DFT results

* half-Heusler AsHfRh: r2SCAN meta-GGA lowest optical phonon at the zone centre (negative if imaginary) 176.3 cm⁻¹, birefringence (extraordinary less ordinary index) 0.000
* perovskite GdO$_{3}$Sc, +1% uniaxial strain along [100]: GGA-PBEsol lowest optical phonon at the zone centre (negative if imaginary) 80.21 cm⁻¹
* LaIn2BiTe4 (P2/m): PET-OMat-S (machine-learned potential) formation energy -0.7 eV/atom
* SrMgZn2 (Amm2): HSEsol density of states within about 0.2 eV of the Fermi level 0.419 states/eV per atom, mean Fermi velocity 6.912 10⁵ m/s